First-principles data

formula	case	method	remark	result
adsorbate-free CoSi2(111) cut to expose an intact Si-Co-Si sandwich layer	C atom (bonded to 3 H and C; C-C 1.53 Å; one of 2 alike) of intact adsorbed AlEt3, adsorbate coverage of 0.91 per nm²	r2SCAN on r2SCAN+rVV10 geometries	at best metastable, as a reacted form is lower	ground-state Bader charge of C 0.02 e; atoms-in-molecules (AIM) charge on C with the core vacancy present and its charge counted -1.08 e; Bader electron gain ΔN of the adsorbate in response to core ionization (overestimates the transferred charge) 0.35; peak-to-peak variation of the initial-state carbon 1s shift among like atoms 0.22 eV
bare RuAl(110)	C atom (in C3H9OSi; bonded to 3 H and Si; one of 3 alike) of reacted SiMe3(OMe) (split into C3H9OSi (on Al and Ru) and CH3 (on Al and Ru)), coverage 1.00 per nm²	r2SCAN on r2SCAN+rVV10 geometries	other products may be lower; the hole is probably overscreened in this small cell	atoms-in-molecules (AIM) charge on C with the core vacancy present and its charge counted -1.46 e; Bader electron gain ΔN of the adsorbate in response to core ionization (overestimates the transferred charge) 0.35
bare Ta(110) surface	C atom (in C8H10O2Ru; bonded to 3 H and C; one of 2 alike) of the adsorbed product of the step Ru(dmbd)(CO)3 → Ru(dmbd)(CO)2* + CO* (dmbd = 2,3-dimethylbutadiene), adsorbate coverage of 0.81 per nm²	r2SCAN on r2SCAN+rVV10 geometries	the product may have lower forms; a charge-transfer final state, so the main line may lie higher	atoms-in-molecules (AIM) charge on C with the core vacancy present and its charge counted -1.14 e; Bader electron gain ΔN of the adsorbate in response to core ionization (overestimates the transferred charge) 0.69
dried a-SiO2 with strained, exposed Si atoms and 1.4 free OH groups per nm²	C atom (in C7H5CoO2; bonded to O and Co, and to O of the surface) of reacted CoCp(CO)2 (inserted into a surface Si-O bond), adsorbate coverage of 0.69 per nm²	r2SCAN on r2SCAN+rVV10 geometries	one small patch, and a learned potential made the glass; the surface is metastable, as it has a lower form; other products may be lower	ground-state Bader charge of C 1.45 e; atoms-in-molecules (AIM) charge on C with the core vacancy present and its charge counted 0.55 e; Bader electron gain ΔN of the adsorbate in response to core ionization (overestimates the transferred charge) 0.71